| Formula | Space group | Case | Method | Remark | Vacuum work function [eV] |
|---|---|---|---|---|---|
| (010)-oriented monoclinic Bi$_5$Y$_6$Te surface | C2/m, no. 12 | 19.8 Å film | r2SCAN | - | 3.7 |
| Ti2Te3 | C2/m | (100) surface, 6.0 Å film | PBEsol | - | 4.5 |
| Sc2In3GaN6 | C2/m | (100) surface, 4.8 Å film | r2SCAN | doubtful | 4.0 |
| Au2Sn3 | R-3c | (10-10) surface, 8.4 Å film | HSE06 | - | 4.2 |
| (11$\bar{2}$0)-oriented rhombohedral AlCu$_3$Ag$_4$ surface | R3m, no. 160 | 4.2 Å film | SG4 | - | 4.3 |
| (10$\bar{1}$0)-oriented hexagonal Al$_3$Co$_2$Ti$_3$ surface | P$\bar{6}$2m, no. 189 | 17.4 Å film | r2SCAN | - | 4.1 |
| (110)-oriented tetragonal NbHf$_2$CN$_2$ surface | I4mm, no. 107 | 11.2 Å film | HSE06 | - | 2.7 |
| ordered In$_{0.875}$Ga$_{0.125}$Se | - | $\mathrm{Ga_{Se}}^{0}$ (site 3 of 4) in a sheet, 32-atom cell | PBEsol | doubtful | 5.1 |
| (100)-oriented orthorhombic MnBaN$_3$ surface | Cmcm, no. 63 | 6.2 Å film | r2SCAN | doubtful: the cells may differ in a second way, such as a distortion that only some of them made, so their differences needn't come from the stated change | 2.8 |
| CuAg$_8$ | - | (001) slab, about 11 Å thick ({311} on the underlying cubic axes) | PBEsol | - | 4.4 |
| AuCu2 | I4/mmm | (110) surface, 6.5 Å film | WC | - | 5.1 |
| SrCuGaSi2 | I-4m2 | (100) surface, 4.3 Å film | r2SCAN | - | 3.5 |
| Nb2TiSe6 | - | P substituting for Se (next to 1 Nb and 2 Ti) in a sheet, 1 in 18 | vdW-DF-C09 | - | 5.1 |
| (010)-oriented monoclinic In$_5$Cu$_2$Sr surface | C2/m, no. 12 | 7.8 Å film | r2SCAN | - | 4.1 |
| (11$\bar{2}$0)-oriented rhombohedral GaAg$_2$AuLa$_4$ surface | R$\bar{3}$m, no. 166 | 7.9 Å film | r2SCAN | - | 3.1 |
| (100)-oriented tetragonal CuYbSb$_2$ surface | P4/nmm, no. 129 | 12.9 Å film | r2SCAN | - | 4.2 |
| (010)-oriented monoclinic InCuY$_4$ surface | P2$_1$/m, no. 11 | 7.0 Å film | HSE06 | - | 2.6 |
| (110)-oriented tetragonal NiCoFe surface | P4/mmm, no. 123 | 6.9 Å film | optPBE-vdW | - | 4.8 |
| Au8AgZn6 | R-3 | (0001) surface, 10.6 Å film | LDA | - | 4.7 |
| (010)-oriented orthorhombic Al$_3$Ir surface | Cmcm, no. 63 | 9.5 Å film | r²SCAN+rVV10 | - | 4.6 |
| (110)-oriented monoclinic Ni$_2$Zr$_3$Sc$_2$ surface | C2/m, no. 12 | 9.3 Å film | r2SCAN | - | 3.7 |
| (110)-oriented Heusler InCu$_2$Y surface | - | 4.6 Å film | r2SCAN | - | 3.4 |
| (100)-oriented tetragonal Ga$_2$MgSiAs$_4$ surface | I$\bar{4}$2m, no. 121 | 8.7 Å film | r2SCAN | - | 4.3 |
| (010)-oriented orthorhombic ordered HfZr$_{0.5}$Ti$_{0.5}$N surface | Amm2, no. 38 | 7.5 Å film | PBEsol | - | 3.6 |
| (100)-oriented orthorhombic ZrCuNaTe$_3$ surface | Pnma, no. 62 | 7.4 Å film | PBEsol | - | 3.4 |
| HfTa4C5 | I4/m | (001) surface, 8.9 Å film | r2SCAN | - | 3.4 |
| (001)-oriented monoclinic Ir$_2$O$_2$F$_3$ surface | C2/c, no. 15 | 8.1 Å film | r2SCAN | - | 6.0 |
| (101)-oriented tetragonal ZnSc$_4$ surface | I4/mmm, no. 139 | 12.7 Å film | PBEsol | - | 3.2 |
| (100)-oriented tetragonal MoHf$_2$Si$_2$ surface | P4/mbm, no. 127 | 13.2 Å film | TM | - | 4.2 |
| (110)-oriented tetragonal SnRh$_8$ surface | I4/mmm, no. 139 | 11.5 Å film | optPBE-vdW | - | 5.2 |
| ScAgTe2O8 | Cmmm | (100) surface, 10.1 Å film | HLE16 | - | 8.5 |
| (110)-oriented tetragonal Ni$_4$Fe$_3$Mn$_3$ surface | P4/mmm, no. 123 | 6.9 Å film | PBEsol | - | 4.6 |